Relaxed structures from a DFT study of B on C's site next to Ge on C's site in C (Fd-3m)

They can include metastable forms and reference structures, such as a clean host or a free molecule. Learned potentials proposed many of the starting structures, and made any amorphous part.

A periodic cell (BC254Ge, charge +1), relaxed in r2SCAN:
256
Lattice="-7.1201 7.1201 7.1201 7.1201 -7.1201 7.1201 7.1201 7.1201 -7.1201" pbc="T T T"
C 6.227 6.228 -6.225
C 7.113 5.34 -5.34
C 5.339 7.12 -5.336
C 6.226 4.451 -4.449
C 4.449 6.23 -4.448
C 3.56 3.56 -3.56
C 7.112 3.56 -3.56
C 5.337 5.341 -3.559
C 3.56 7.121 -3.56
C 2.672 2.671 -2.669
C 6.226 2.671 -2.669
C 4.448 4.449 -2.671
C 7.997 4.454 -2.666
C 6.225 6.233 -2.669
C 4.448 8.011 -2.671
C 3.56 1.783 -1.781
C 7.113 1.779 -1.78
C 10.678 1.758 -1.752
C 1.785 3.559 -1.776
C 5.337 3.561 -1.779
C 8.87 3.574 -1.75
C 3.558 5.336 -1.784
C 7.109 5.346 -1.773
C 5.335 7.121 -1.78
C 3.556 8.899 -1.785
C 2.673 0.895 -0.89
C 6.227 0.894 -0.892
C 9.789 0.877 -0.875
C 0.908 2.668 -0.87
C 4.449 2.672 -0.889
C 7.999 2.664 -0.879
C 2.67 4.448 -0.89
C 6.225 4.45 -0.887
C 4.446 6.221 -0.899
C 2.66 8.006 -0.903
C 0.003 -0.004 0.009
C 3.561 0.011 -0.008
C 7.123 0.009 -0.003
C 10.681 -0.008 0.011
C 1.789 1.782 0.01
C 5.339 1.783 0
C 8.899 1.779 0.007
C 0.007 3.558 0.011
C 3.56 3.56 0.002
C 7.112 3.564 0.007
C 1.776 5.333 -0.002
C 5.335 5.34 0.002
C 3.55 7.1 -0.02
C 1.742 8.897 -0.036
C 2.614 9.773 0.839
C 2.669 -0.875 0.878
C 6.237 -0.873 0.883
C 9.793 -0.89 0.895
C 0.891 0.892 0.895
C 4.45 0.895 0.889
C 8.011 0.894 0.892
C 11.57 0.889 0.896
C -0.89 2.669 0.896
C 2.674 2.67 0.896
C 6.227 2.671 0.893
C 9.788 2.671 0.894
C 0.889 4.446 0.895
C 4.448 4.448 0.891
C 8.006 4.45 0.894
C 2.66 6.216 0.886
C 6.227 6.23 0.893
C 0.871 8.002 0.883
C 4.433 7.983 0.863
C 0.874 11.57 0.878
C 3.395 8.789 1.67
C 3.558 -1.752 1.759
C 10.681 -1.781 1.784
C 7.155 -1.743 1.777
C 1.779 0.006 1.78
C 5.342 0.009 1.777
C 8.909 0.01 1.782
C -0.001 1.78 1.784
C 3.561 1.783 1.782
C 7.119 1.783 1.781
C 10.681 1.782 1.783
C -1.783 3.558 1.783
C 1.78 3.558 1.784
C 5.338 3.561 1.782
C 8.898 3.561 1.783
C -0.011 5.33 1.782
C 3.556 5.335 1.78
C 7.118 5.34 1.784
C 1.742 7.084 1.777
C 5.332 7.117 1.788
C -0.011 8.897 1.777
C 1.751 10.681 1.758
C 9.792 -2.669 2.672
C 6.281 -2.615 2.654
C 0.879 -0.88 2.664
C 4.45 -0.88 2.669
C 8.028 -0.87 2.668
C -0.893 0.892 2.671
C 2.668 0.893 2.671
C 6.23 0.895 2.67
C 9.794 0.895 2.67
C -2.671 2.67 2.671
C 0.889 2.67 2.672
C 4.449 2.67 2.671
C 8.009 2.672 2.67
C -0.897 4.445 2.67
C 2.668 4.447 2.672
C 6.228 4.448 2.672
C 0.869 6.211 2.668
C 4.446 6.222 2.673
C -0.897 8.009 2.67
C 2.614 7.958 2.654
C -2.672 9.79 2.671
C 0.879 9.789 2.669
C 7.134 -3.558 3.562
C 1.75 -1.751 3.575
C 5.361 -1.752 3.561
C 8.905 -1.776 3.56
C -0.008 0.006 3.564
C 3.559 0.007 3.56
C 7.127 0.011 3.559
C -1.782 1.781 3.561
C 1.778 1.782 3.561
C 5.337 1.783 3.558
C 8.9 1.783 3.559
C -3.561 3.56 3.56
C -0.002 3.559 3.56
C 3.559 3.559 3.56
C 7.118 3.56 3.559
C -1.784 5.339 3.559
C 1.775 5.334 3.56
C 5.339 5.335 3.564
C -3.561 7.121 3.559
C -0.012 7.112 3.559
C 3.557 7.105 3.562
C -1.784 8.902 3.558
C 1.751 8.878 3.561
B 3.32 -3.321 3.8
C 9.79 -0.891 4.448
C 8.009 0.895 4.446
C -0.892 2.671 4.449
C 2.67 2.67 4.449
C 6.223 2.67 4.446
C 9.788 2.671 4.447
C 0.889 4.448 4.448
C 8.009 4.448 4.449
C -2.672 4.451 4.447
C -4.449 6.23 4.449
C -0.896 6.23 4.446
C -2.671 8.015 4.446
C 6.281 -4.467 4.505
C 8.016 -2.667 4.453
C 4.514 -2.646 4.475
C 2.665 -0.878 4.454
C 6.241 -0.875 4.451
C 0.886 0.894 4.451
C 4.448 0.893 4.451
C 4.448 4.447 4.451
C 2.666 6.223 4.453
C 6.233 6.216 4.459
C 0.874 7.998 4.451
C 4.465 7.958 4.505
C 2.645 9.725 4.475
C 7.123 -1.779 5.342
C 1.773 0.01 5.347
C 5.34 0.006 5.341
C 8.896 -0.002 5.334
C -0.002 1.784 5.34
C 3.558 1.782 5.341
C 7.109 1.782 5.33
C -1.781 3.563 5.335
C 1.783 3.56 5.336
C 5.336 3.558 5.339
C 8.895 3.559 5.334
C -3.56 5.344 5.334
C 0.001 5.343 5.334
C 3.56 5.334 5.344
C 7.121 5.333 5.343
C -5.334 7.118 5.343
C -1.783 7.13 5.33
C 1.778 7.116 5.342
C 7.155 -5.343 5.377
C 5.361 -3.559 5.368
C 3.545 -1.751 5.37
C 5.342 7.084 5.377
C 6.237 -6.238 6.248
C 4.45 -4.451 6.241
C 2.665 -2.666 6.243
C 6.241 -2.67 6.245
C 0.886 -0.887 6.234
C 4.455 -0.88 6.241
C 8.009 -0.891 6.229
C -0.893 0.892 6.23
C 2.668 0.894 6.233
C 6.225 0.892 6.228
C -2.674 2.673 6.223
C 0.898 2.673 6.221
C 4.447 2.67 6.231
C 7.989 2.668 6.211
C 2.671 4.448 6.23
C 6.224 4.446 6.23
C -4.454 4.453 6.223
C -0.887 4.459 6.217
C -6.23 6.229 6.231
C -2.669 6.25 6.211
C 0.89 6.23 6.229
C 4.451 6.211 6.25
C 5.342 -5.344 7.13
C 3.559 -3.56 7.128
C 1.773 -1.774 7.13
C 5.34 -1.78 7.127
C -0.006 0.005 7.125
C 3.555 0.006 7.127
C 7.11 -0.004 7.117
C -1.788 1.787 7.117
C 1.779 1.784 7.122
C 5.335 1.78 7.12
C -3.563 3.562 7.106
C 0.019 3.569 7.1
C 3.559 3.559 7.122
C 7.108 3.558 7.112
C -5.343 5.341 7.116
C 1.786 5.343 7.118
C 5.337 5.33 7.13
C -1.778 5.377 7.085
C 4.448 -2.67 8.014
C 2.668 -0.887 8.014
C 6.225 -0.892 8.012
C 0.889 0.892 8.013
C 4.448 0.892 8.013
C -0.864 2.686 7.983
C 2.67 2.671 8.011
C 6.223 2.669 8.009
C 4.449 4.445 8.016
C -2.655 4.505 7.959
C 0.903 4.459 8.006
C -1.67 3.724 8.79
C 3.558 -1.78 8.903
C 1.779 0.001 8.905
C 5.335 -0.001 8.901
C 0.002 1.787 8.908
C 3.558 1.781 8.902
C 1.784 3.563 8.9
C 5.336 3.558 8.902
C -4.475 4.474 9.725
C 2.67 -2.672 9.791
C 0.898 -0.899 9.793
C 4.447 -0.89 9.791
C -0.864 0.863 9.807
C 2.67 0.891 9.792
Ge -2.685 2.684 9.804
C 0.897 2.673 9.793
C 1.783 -1.784 10.681
C 0.019 -0.02 10.689
C 1.784 1.779 10.684
C -1.67 1.669 10.845
C 0.903 0.886 11.579

A periodic cell (BC254Ge, net moment 1 μB), relaxed in r2SCAN:
256
Lattice="-7.1201 7.1201 7.1201 7.1201 -7.1201 7.1201 7.1201 7.1201 -7.1201" pbc="T T T"
C 6.227 6.228 -6.226
C 7.112 5.342 -5.34
C 5.338 7.121 -5.337
C 6.226 4.451 -4.449
C 4.449 6.23 -4.449
C 3.56 3.56 -3.56
C 7.113 3.561 -3.559
C 5.337 5.34 -3.56
C 3.559 7.121 -3.561
C 2.672 2.671 -2.669
C 6.226 2.671 -2.669
C 4.448 4.448 -2.672
C 7.998 4.454 -2.666
C 6.225 6.233 -2.67
C 4.448 8.011 -2.672
C 9.743 2.629 -2.624
C 3.56 1.783 -1.781
C 7.112 1.78 -1.778
C 10.674 1.764 -1.756
C 1.784 3.559 -1.777
C 5.337 3.56 -1.78
C 8.869 3.558 -1.75
C 3.559 5.334 -1.786
C 7.112 5.343 -1.777
C 5.336 7.12 -1.782
C 3.556 8.899 -1.785
C 2.673 0.894 -0.89
C 6.227 0.894 -0.892
C 9.789 0.88 -0.877
C 0.906 2.668 -0.872
C 4.449 2.671 -0.89
C 7.992 2.67 -0.873
C 2.67 4.447 -0.891
C 6.225 4.45 -0.887
C 4.445 6.218 -0.902
C 2.661 8.005 -0.903
C 0.002 -0.003 0.008
C 3.56 0.01 -0.007
C 7.122 0.008 -0.003
C 10.68 -0.007 0.01
C 1.788 1.782 0.009
C 5.338 1.783 0.001
C 8.897 1.78 0.007
C 0.006 3.559 0.01
C 3.559 3.559 0.001
C 7.109 3.561 0.009
C 1.776 5.333 -0.002
C 5.336 5.338 0
C 3.554 7.094 -0.026
C 1.745 8.899 -0.033
C 2.62 9.774 0.844
C 2.669 -0.877 0.88
C 6.236 -0.874 0.883
C 9.793 -0.89 0.894
C 0.891 0.892 0.894
C 4.449 0.895 0.889
C 8.011 0.894 0.892
C 11.569 0.889 0.895
C -0.89 2.67 0.895
C 2.673 2.67 0.895
C 6.224 2.672 0.895
C 9.788 2.671 0.893
C 0.889 4.446 0.894
C 4.448 4.448 0.891
C 8.006 4.45 0.894
C 2.661 6.217 0.885
C 6.227 6.229 0.892
C 0.873 8.003 0.883
C 4.43 7.976 0.856
C 0.875 11.57 0.88
C 3.412 8.778 1.658
C 3.554 -1.756 1.764
C 10.68 -1.781 1.783
C 7.152 -1.747 1.779
C 1.777 0.007 1.78
C 5.341 0.008 1.778
C 8.908 0.009 1.782
C -0.002 1.781 1.783
C 3.56 1.782 1.782
C 7.118 1.783 1.781
C 10.68 1.782 1.782
C -1.783 3.559 1.782
C 1.78 3.559 1.783
C 5.337 3.56 1.782
C 8.898 3.56 1.782
C -0.01 5.331 1.782
C 3.556 5.335 1.779
C 7.119 5.338 1.783
C 1.745 7.087 1.779
C 5.335 7.113 1.784
C -0.009 8.898 1.778
C 1.755 10.685 1.764
C 2.623 -2.624 2.629
C 9.792 -2.669 2.671
C 6.274 -2.621 2.654
C 0.872 -0.873 2.67
C 4.449 -0.881 2.67
C 8.026 -0.872 2.668
C -0.896 0.895 2.672
C 2.668 0.893 2.671
C 6.23 0.895 2.67
C 9.793 0.895 2.67
C -2.672 2.671 2.671
C 0.889 2.67 2.671
C 4.448 2.671 2.671
C 8.009 2.671 2.67
C -0.896 4.446 2.67
C 2.668 4.447 2.671
C 6.228 4.448 2.671
C 0.871 6.213 2.668
C 4.447 6.223 2.672
C -0.896 8.009 2.67
C 2.62 7.964 2.654
C -2.672 9.791 2.671
C 0.88 9.79 2.67
C 7.131 -3.559 3.561
C 1.749 -1.75 3.558
C 5.354 -1.756 3.565
C 8.904 -1.777 3.559
C -0.011 0.009 3.561
C 3.558 0.006 3.561
C 7.126 0.01 3.559
C -1.783 1.782 3.56
C 1.778 1.782 3.56
C 5.337 1.782 3.559
C 8.9 1.783 3.559
C -0.002 3.559 3.559
C 3.559 3.559 3.56
C 7.118 3.559 3.559
C -1.784 5.339 3.559
C 1.776 5.335 3.559
C 5.34 5.335 3.563
C -3.561 7.121 3.559
C -0.011 7.113 3.559
C 3.558 7.108 3.561
C -1.784 8.902 3.559
C 1.755 8.885 3.565
B 3.369 -3.371 3.75
C 6.239 -0.877 4.45
C 9.79 -0.891 4.447
C 8.009 0.894 4.446
C -0.892 2.671 4.448
C 2.671 2.671 4.448
C 6.224 2.67 4.446
C 9.788 2.671 4.447
C 0.89 4.449 4.447
C 8.01 4.447 4.449
C -2.672 4.451 4.447
C -4.448 6.229 4.449
C -0.895 6.23 4.446
C -2.671 8.015 4.446
C 0.875 8 4.45
C 6.274 -4.466 4.499
C 8.014 -2.668 4.452
C 4.49 -2.624 4.496
C 2.665 -0.879 4.454
C 0.886 0.894 4.45
C 4.448 0.893 4.451
C 4.448 4.447 4.451
C 2.667 6.225 4.452
C 6.234 6.217 4.458
C 4.465 7.964 4.499
C 7.121 -1.779 5.341
C 1.776 0.007 5.343
C 5.339 0.007 5.342
C 8.896 -0.002 5.333
C -0.001 1.783 5.338
C 3.558 1.782 5.341
C 7.11 1.782 5.331
C -1.78 3.563 5.335
C 1.785 3.56 5.334
C 5.336 3.559 5.339
C 8.896 3.559 5.335
C -3.56 5.343 5.335
C 0.001 5.343 5.333
C 3.56 5.335 5.343
C 7.121 5.333 5.343
C -5.335 7.118 5.343
C -1.783 7.129 5.331
C 1.778 7.118 5.341
C 7.152 -5.341 5.374
C 5.354 -3.555 5.364
C 3.561 -1.75 5.37
C 5.34 7.087 5.374
C 6.236 -6.237 6.246
C 4.449 -4.45 6.239
C 2.665 -2.666 6.241
C 6.239 -2.67 6.244
C 0.887 -0.888 6.232
C 4.449 -0.873 6.247
C 8.008 -0.891 6.229
C -0.893 0.891 6.229
C 2.669 0.894 6.233
C 6.225 0.892 6.228
C -2.673 2.672 6.223
C 0.901 2.673 6.218
C 4.447 2.67 6.23
C 7.991 2.668 6.213
C 2.672 4.449 6.229
C 6.225 4.446 6.23
C -4.453 4.452 6.225
C -0.886 4.458 6.217
C -6.23 6.229 6.231
C -2.669 6.248 6.213
C 0.89 6.231 6.229
C 4.451 6.213 6.248
C 5.341 -5.342 7.128
C 3.558 -3.559 7.126
C 1.776 -1.777 7.127
C 5.339 -1.778 7.127
C -0.004 0.003 7.123
C 3.558 0.009 7.13
C 7.111 -0.003 7.117
C -1.785 1.784 7.113
C 1.781 1.783 7.12
C 5.336 1.781 7.121
C -3.562 3.561 7.108
C 0.025 3.565 7.094
C 3.559 3.559 7.121
C 7.109 3.559 7.113
C -5.343 5.341 7.118
C 1.785 5.343 7.118
C 5.337 5.331 7.129
C -1.78 5.373 7.087
C 4.448 -2.669 8.013
C 2.669 -0.887 8.014
C 6.225 -0.892 8.012
C 0.89 0.891 8.012
C 4.447 0.895 8.015
C -0.857 2.689 7.976
C 2.671 2.671 8.011
C 6.224 2.67 8.009
C 4.449 4.446 8.015
C -2.655 4.499 7.965
C 0.902 4.458 8.005
C -1.659 3.707 8.778
C 3.558 -1.78 8.902
C 1.781 0 8.903
C 5.336 0.001 8.901
C 0.006 1.784 8.904
C 3.559 1.782 8.902
C 1.784 3.563 8.899
C 5.336 3.559 8.902
C 2.671 -2.672 9.791
C 0.901 -0.902 9.794
C 4.447 -0.89 9.79
C -0.857 0.856 9.809
C 2.671 0.891 9.791
Ge -2.682 2.68 9.8
C 0.896 2.672 9.792
C 3.559 -3.56 10.679
C 1.785 -1.786 10.68
C 0.025 -0.026 10.685
C 1.784 1.779 10.683
C -1.659 1.658 10.827
C 0.902 0.885 11.578

A periodic cell (BC254Ge, charge -1), relaxed in r2SCAN:
256
Lattice="-7.1201 7.1201 7.1201 7.1201 -7.1201 7.1201 7.1201 7.1201 -7.1201" pbc="T T T"
C 7.998 6.167 -4.387
C 6.191 8.028 -4.411
C 5.339 5.34 -3.559
C 8.891 5.304 -3.524
C 7.114 7.111 -3.543
C 5.31 8.9 -3.531
C 9.789 2.665 -2.666
C 4.451 4.452 -2.671
C 6.223 6.232 -2.659
C 4.434 8.012 -2.654
C 8.014 4.427 -2.647
C 7.121 1.778 -1.778
C 8.897 3.547 -1.766
C 5.346 3.562 -1.782
C 3.562 5.347 -1.782
C 7.12 5.336 -1.773
C 1.779 7.121 -1.779
C 5.334 7.12 -1.772
C 3.551 8.898 -1.772
C 6.232 0.89 -0.889
C 9.787 0.888 -0.889
C 4.462 2.675 -0.895
C 8.011 2.663 -0.883
C 11.565 2.67 -0.889
C 9.789 4.446 -0.885
C 2.676 4.463 -0.896
C 6.233 4.451 -0.887
C 0.89 6.232 -0.889
C 4.45 6.234 -0.886
C 2.665 8.01 -0.885
C 0.889 9.787 -0.89
C 4.448 9.788 -0.886
C 2.667 11.56 -0.895
C 1.901 1.915 -0.135
C 7.121 0 0.003
C 5.344 1.78 0
C 8.898 1.776 0.004
C 12.447 1.78 0
C -0.001 3.572 0
C 3.588 3.589 0.001
C 7.121 3.558 0.003
C 10.675 3.562 0.003
C 1.781 5.345 -0.001
C 5.347 5.348 0.002
C 8.899 5.34 0.002
C 0.002 7.121 0.004
C 3.558 7.121 0.003
C 1.778 8.898 0.003
C 5.341 8.898 0.002
C -0.001 10.675 0
C 3.563 10.673 0.002
C 1.788 12.443 -0.005
C 6.232 -0.891 0.892
C 9.787 -0.89 0.891
Ge 0.903 0.876 0.904
C 4.454 0.888 0.892
C 8.009 0.889 0.892
C 11.562 0.89 0.891
C 2.708 2.708 0.872
C 6.232 2.67 0.891
C 9.787 2.67 0.892
C 8.01 4.45 0.891
C 0.889 4.457 0.891
C 4.465 4.465 0.888
C -0.891 6.232 0.892
C 2.669 6.232 0.891
C 6.234 6.233 0.89
C 0.89 8.01 0.892
C 4.449 8.009 0.891
C -0.891 9.787 0.891
C 2.67 9.787 0.892
C 0.891 11.565 0.892
C 7.121 -1.78 1.78
C 5.344 -0.003 1.783
C 8.898 0.001 1.779
C 12.45 0.001 1.78
C 3.576 1.785 1.79
C 7.121 1.778 1.78
C 10.674 1.781 1.783
C 1.778 3.569 1.78
C 5.347 3.565 1.781
C 8.898 3.559 1.78
C -0.003 5.345 1.783
C 3.561 5.343 1.779
C 7.121 5.341 1.78
C -1.78 7.121 1.78
C 1.778 7.121 1.779
C 5.34 7.12 1.779
C 0.001 8.898 1.78
C 3.559 8.898 1.78
C 1.782 10.675 1.783
C -0.006 12.443 1.79
B 1.928 -0.15 1.93
C -0.137 1.915 1.902
C 9.789 -2.668 2.667
C 4.462 -0.896 2.677
C 8.011 -0.886 2.667
C 11.566 -0.89 2.671
C 2.732 0.901 2.733
C 6.232 0.889 2.671
C 9.787 0.89 2.671
C 0.871 2.708 2.709
C 4.459 2.676 2.669
C 8.009 2.665 2.667
C 11.556 2.676 2.677
C 6.232 4.449 2.667
C -0.898 4.463 2.677
C 2.669 4.453 2.671
C 9.785 4.452 2.67
C 0.889 6.232 2.671
C 4.447 6.23 2.667
C -0.887 8.01 2.667
C 2.665 8.008 2.667
C 6.229 8.008 2.668
C 0.89 9.787 2.671
C 4.452 9.785 2.67
C -0.897 11.56 2.669
C 2.675 11.557 2.677
C 5.346 -1.783 3.563
C 8.899 -1.771 3.551
C 3.595 0.008 3.596
C 7.121 0 3.561
C 10.676 0.001 3.563
C 1.788 1.785 3.578
C 5.346 1.779 3.565
C 8.898 1.778 3.56
C -0.001 3.589 3.589
C 3.559 3.56 3.561
C 7.121 3.552 3.553
C 10.672 3.562 3.563
C -1.783 5.347 3.563
C 1.777 5.343 3.563
C 5.337 5.337 3.554
C 8.898 5.338 3.557
C 0.001 7.121 3.56
C 3.55 7.12 3.551
C 7.117 7.118 3.555
C -1.773 8.898 3.553
C 1.779 8.898 3.561
C 5.337 8.897 3.556
C 0 10.673 3.565
C 3.562 10.673 3.563
C 8.013 -2.653 4.434
C 9.789 -0.886 4.448
C 6.231 2.666 4.449
C 4.447 4.448 4.449
C 8.007 4.434 4.435
C 2.665 6.23 4.448
C 6.222 6.223 4.437
C -2.655 8.012 4.435
C 4.432 8.006 4.434
C -0.887 9.788 4.449
C 4.451 -2.672 4.453
C 2.675 -0.896 4.463
C 6.234 -0.89 4.454
C 0.891 0.888 4.456
C 4.472 0.885 4.473
C 8.01 0.889 4.451
C -0.896 2.675 4.464
C 2.667 2.676 4.461
C 9.785 2.667 4.451
C -2.673 4.452 4.453
C 0.887 4.465 4.466
C -0.888 6.234 4.451
C 0.89 8.009 4.451
C 5.34 -3.561 5.342
C 8.899 -3.528 5.308
C 3.562 -1.783 5.347
C 7.122 -1.776 5.338
C 1.782 -0.003 5.345
C -0.001 1.78 5.345
C 3.563 1.779 5.347
C 7.121 1.778 5.342
C -1.783 3.562 5.347
C 1.779 3.565 5.349
C 5.337 3.553 5.338
C 8.899 3.552 5.335
C -3.561 5.34 5.341
C 0.001 5.348 5.348
C 3.552 5.337 5.338
C 7.119 5.311 5.312
C -1.773 7.12 5.335
C 1.778 7.12 5.341
C 5.306 7.12 5.308
C -3.532 8.9 5.312
C 3.555 8.897 5.338
C 5.352 0.002 5.354
C 8.029 -4.407 6.187
C 6.229 -2.666 6.231
C 0.89 -0.891 6.233
C 4.452 -0.89 6.235
C -0.891 0.89 6.234
C 2.67 0.889 6.233
C 6.236 0.888 6.237
C 0.889 2.67 6.234
C 4.448 2.666 6.233
C 2.665 4.449 6.234
C 6.224 4.437 6.225
C -0.889 4.451 6.234
C -2.661 6.232 6.225
C 0.888 6.234 6.235
C 4.436 6.223 6.224
C 7.991 6.191 6.192
C -4.412 8.028 6.192
C 6.186 7.99 6.187
C 6.983 6.998 6.985
C 5.337 -1.776 7.123
C 0.001 0 7.122
C 3.559 0 7.123
C 1.778 1.778 7.122
C 5.341 1.778 7.123
C 0.001 3.558 7.122
C 3.551 3.552 7.122
C -1.774 5.336 7.122
C 1.778 5.341 7.123
C 5.31 5.311 7.121
C -3.544 7.111 7.115
C 3.554 7.118 7.119
C 6.186 -4.407 8.03
C 4.432 -2.653 8.015
C 2.665 -0.886 8.012
C 0.89 0.889 8.011
C 4.449 0.889 8.011
C -0.884 2.663 8.012
C 2.665 2.665 8.01
C -2.648 4.427 8.016
C 0.89 4.45 8.011
C 4.434 4.434 8.008
C -4.389 6.167 7.999
C 6.191 6.191 7.993
C 5.306 -3.528 8.9
C 3.55 -1.771 8.9
C 1.778 0.001 8.9
C 0.002 1.776 8.899
C 3.558 1.778 8.9
C -1.768 3.547 8.899
C 1.779 3.559 8.899
C 5.334 3.552 8.901
C -3.526 5.304 8.892
C 3.556 5.338 8.899
C 0.889 -0.89 9.788
C 4.447 -0.886 9.79
C 2.669 0.89 9.788
C 0.89 2.67 9.788
C 4.45 2.667 9.787
C -0.886 4.446 9.79
C 3.561 0.001 10.677
C 1.781 1.781 10.675
C 0.001 3.562 10.676
C 3.562 3.562 10.674
C 2.669 -0.89 11.568
C 0.889 0.89 11.564
C -0.891 2.67 11.567
C 2.676 2.676 11.557
C -0.001 1.78 12.449
C 1.778 0.001 12.451
